[transition-state theory on r2SCAN+rVV10] amorphous Al2O3 with 7.2×10¹⁴ OH/cm², MoCl5 adsorbed on a full inhibitor layer of dichlorodimethylsilane (bound by SiMe2Cl2 + H* → SiC2H6Cl* + HCl; 3.6 per nm²), less one molecule per cell,, surface cell area 1.11 nm², p = 10 Pa (remark: not checked against measurements; one patch of a glass that a learned potential made; the slab has a lower form; with estimated vibrations): log10 of the equilibrium fractional coverage by the intact molecule, ignoring reactions (400 °C) = -8.7
[optB88-vdW//r2SCAN+rVV10] amorphous Si3N4 with 4.3 NH2 and 4.3 NH per nm², bis(acetylacetonato)dioxomolybdenum adsorbed on a full inhibitor layer of acetic acid (bound by AcOH + NH2* → C2H3O2* + NH3; 4.3 per nm²), 1.16 nm² cell (remark: not checked against measurements; one patch of a glass that a learned potential made; the slab has a lower form): molecular adsorption energy (negative if bound) = -1.26 eV
[r²SCAN] C54-titanium disilicide, complex formed by substitutional vanadium on the Ti site and a Ti monovacancy, in the lowest-energy configuration along its migration path (remark: a rival form or path lies close; not checked against measurements): relaxation volume = -8.4 Å³
[scalar-relativistic ωB97M-V] isolated He⁰–O⁰ atom pair, lowest-energy state found, zero impact parameter, as a function of c.m. collision energy (remark: not checked against measurements): distance of closest approach (at 1 eV) = 1.511 Å, distance of closest approach (at 3 eV) = 0.944 Å, distance of closest approach (at 10 eV) = 0.680 Å, distance of closest approach (at 30 eV) = 0.525 Å, distance of closest approach (at 100 eV) = 0.3703 Å, distance of closest approach (at 300 eV) = 0.2403 Å
[LAK ΔSCF on r2SCAN geometries] amorphous phase of In-Ga-Zn-O with 2:1:1 cation stoichiometry, In atom (neighbours O at 2.09, 2.10, 2.12, 2.15, 2.25 and 2.53 Å; nearest metal Ga at 3.08 Å), quenched structure 2, no defects (remark: not checked against measurements; a learned potential made the glass): core-level In 3d binding-energy shift (relative to its element's mean in the defect-free film) = 0.05 eV
[HISS] self-trapped holes (a peroxide at charge +2) in amorphous In-Ga oxide (In:Ga = 3:1), on atoms within a few Å of an O site at the top of the valence band, originally bonded to Ga at 1.90 Å, In at 2.13 Å, In at 2.18 Å, Fermi level at the conduction band minimum, against the perfect film (remark: a learned potential made the glass; not checked against measurements, and a related check on crystals missed; a single hole may be bound too weakly; one site in one model): formation energy (charge +1) = 1.82 eV
[r2SCAN+rVV10] unsupported 5-cation-layer (111) slab cleaved from ferroelectric o-Hf0.5Zr0.5O2 (Pca21), 1:1 replacement of O with NH on both faces, 4 per face per 45 Å² cell, Hf and Zr occupying alternate planes, polar along c (remark: not checked against measurements): energy of the crystal that it was cut from relative to the bulk monoclinic (P21/c) phase = 38.7 meV per cation
[harmonic transition-state theory on optB88-vdW//rev-vdW-DF2] MoO(NH)(OH)Cl(ad) → Mo(NH)(OH)Cl(ad) + O(ad) on β-Mo2N(001) (Mo/N-terminated) (remark: the same calculation in rev-vdW-DF2 missed its lab check on barriers; the program warned about an electronic state): log10 of the forward rate constant in s⁻¹ (200 °C) = -2.4, log10 of the forward rate constant in s⁻¹ (300 °C) = 0.5, log10 of the forward rate constant in s⁻¹ (400 °C) = 2.5, log10 of the backward rate constant in s⁻¹ (300 °C, per site at unit coverages) = 7.6
[PBEsol + Landauer transport] Al at the Σ5 (210)[001] symmetric tilt grain boundary in fcc Rh, substituting for Rh, 6.19 solute atoms per nm² (remark: the same calculation in r2SCAN missed its lab check on pure metals' clean boundaries; may not be converged): specific resistance added to the clean boundary's = 0.449 fΩ m², specific resistance = 0.767 fΩ m², mean electron reflection probability = 64.2 %, Landauer conductance per area = 0.8378 ×10¹⁵ S/m²
[ωB97M-V/SMD//B3LYP-D4] aqueous cleavage of the Si-O bond of Si(OH)3-OPO(OH)2 (a cluster model of phosphosilicate glass) by water (helped by H3PO4), 3 added explicit waters, c(etchant) = 1 mol/L, along the associative path (remark: this method missed its lab check; in ωB97M-V/SMD it lies below a neighboring minimum, so is no barrier from that side): Gibbs energy of the second transition state relative to the separated reactants (H transfer, 25 °C) = 27.5 kJ/mol
[ωB97X-D3(BJ)] gaseous NbS⁻, triplet, anion of: niobium monosulfide (remark: a ground state's spin is unsure): Hirshfeld charge on the Nb atom = -0.42 e, Hirshfeld charge on the S atom = -0.58 e, Hirshfeld spin population on the Nb atom = 2.06, Hirshfeld spin population on the S atom = -0.06
[rev-vdW-DF2] H-terminated Si(110) (apart from the reaction site), band of the umbrella of SiH3 bonded to Si (one mode per cell) at the reacting site before the step Si2H5* → SiH* + SiH4(g) (at two bonded surface atoms (Si-Si2H5 and Si-H)), cell area 1.3 nm² (remark: not checked against measurements): infrared intensity (per cell, field normal to the surface) = 54 km/mol